Crystal  System  Functional  Remark  HOMO energy relative to the polar Pca2_1 film, anion-aligned [eV]  Conduction-band-minimum shift from the polar Pca21 film's value, anion-aligned [eV]
polar orthorhombic (Pca21) Hf0.5Zr0.5O2 with Er on 6.25% of the cation sites and compensating vacancies on 1.56% of the O sites  epitaxially strained to the (111) plane of the polar phase at +2% biaxial strain, in its own lowest-energy orientation, single Hf15Zr15Er2O63 SQS  HSE06 on r2SCAN+rVV10 geometries  not checked against measurements; 4f levels left out  0.00  0.00
polar orthorhombic (Pca21) ZrO2 with Ba on 6.25% of the cation sites and compensating vacancies on 3.12% of the O sites  clamped to the polar phase's (111) plane at -2% biaxial strain, in its own lowest orientation, one quasi-random Zr30Ba2O62 cell  HSE06 on r2SCAN+rVV10 geometries  not checked against measurements  0.00  0.00
polar orthorhombic (Pca21) ZrO2 with Nd on 6.25% of the cation sites and compensating vacancies on 1.56% of the O sites  clamped to the polar phase's (111) plane at 0% biaxial strain, in its own lowest orientation, one quasi-random Zr30Nd2O63 cell  HSE06 on r2SCAN+rVV10 geometries  not checked against measurements; 4f levels left out  0.00  0.00
polar orthorhombic (Pca21) Hf0.5Zr0.5O2 with Al on 12.5% of the cation sites and compensating vacancies on 3.12% of the O sites  epitaxially strained to the (111) plane of the polar phase at 0% biaxial strain, in its own lowest-energy orientation, single Hf14Zr14Al4O62 SQS  HSE06 on r2SCAN+rVV10 geometries  not checked against measurements; the polar phase is strongly distorted; a more distorted form of the stress-free polar phase is lower; the best-oriented polar phase is strongly distorted  0.00  0.00
polar orthorhombic (Pca21) HfO2 with Nd on 6.25% of the cation sites and compensating vacancies on 1.56% of the O sites  epitaxially strained to the (111) plane of the polar phase at +2% biaxial strain, in its own lowest-energy orientation, single Hf30Nd2O63 SQS  HSE06 on r2SCAN+rVV10 geometries  not checked against measurements; 4f levels left out  0.00  0.00
Sn:Hf0.5Zr0.5O2 in the antipolar Pbca phase, 6.25 cation% Sn  epitaxially strained to the (001) plane of the polar phase at +2% biaxial strain, in its own lowest-energy orientation, single Hf15Zr15Sn2O64 SQS  HSE06 on r2SCAN+rVV10 geometries  not checked against measurements  -0.11  -0.18
polar orthorhombic (Pca21) HfO2 with Gd on 12.5% of the cation sites and compensating vacancies on 3.12% of the O sites  epitaxially strained to the (001) plane of the polar phase at 0% biaxial strain, in its own lowest-energy orientation, single Hf28Gd4O62 SQS  HSE06 on r2SCAN+rVV10 geometries  not checked against measurements; 4f levels left out  0.00  0.00
antipolar orthorhombic (Pbca) HfO2 with Al on 12.5% of the cation sites and compensating vacancies on 3.12% of the O sites  clamped to the polar phase's (111) plane at 0% biaxial strain, in its own lowest orientation, one quasi-random Hf28Al4O62 cell  HSE06 on r2SCAN+rVV10 geometries  not checked against measurements; a more distorted form of the stress-free polar phase is lower  0.02  0.12